Simulation summary

Task: estimate the r2SCAN+U result for NaIn2VF6 [R-3m].
Answer: hole mass (in the ab plane) 6.4 m_e

Q: What does r2SCAN+rVV10 give for RbLi2VS4 [Ama2]?
A: The hole mass (along b) is 1.3 m_e, the hole mass (along a) is 1.4 m_e and the hole mass (along c) is 2.0 m_e.

Task: estimate the r²SCAN result for Sr6Rh5O15 [R32].
Answer: hole mass (in the ab plane) 9.8 m_e and hole mass (along c) 4.5 m_e

Q: What does r²SCAN give for LaBi5O9 [Cm]?
A: The hole mass (along b) is 1.2 m_e.

Q: What does r²SCAN give for InSb3(PO4)6 [Pc]?
A: The hole mass (at 18° from the normal to the bc plane) is 6.1 m_e and the hole mass (along b) is 16 m_e.

Task: estimate the r2SCAN+rVV10 result for K2AgBr4 [P4/mmm].
Answer: hole mass (in the ab plane) 1.1 m_e

Q: What does r²SCAN give for Sr2TaN3 [Cmc2_1]?
A: The hole mass (along c) is 3.2 m_e, the hole mass (along a) is 3.7 m_e and the hole mass (along b) is 7.7 m_e.

Q: What does r²SCAN give for Zn7(SO4)2(OH)10 [P-1]?
A: The hole mass (along [01−1]) is 1.1 m_e and the hole mass (along a) is 33 m_e.

Task: estimate the r2SCAN+rVV10 result for CsNaNbBr6 [P-31c].
Answer: hole mass (in the ab plane) 4.4 m_e and hole mass (along c) 21 m_e

Task: estimate the r²SCAN result for SrZnOTe [Cmc21].
Answer: hole mass (along a) 0.19 m_e, hole mass (along b) 1.6 m_e and hole mass (along c) 2.0 m_e

Q: What does r2SCAN+rVV10 give for Rb2TiSb2 [Ibam]?
A: The hole mass (along c) is 0.15 m_e, the hole mass (along b) is 2.1 m_e and the hole mass (along a) is 9.2 m_e.

Q: What does r²SCAN give for FrKF4 [C2/c]?
A: The hole mass (along b) is 15 m_e and the hole mass (at 19° from c) is 42 m_e.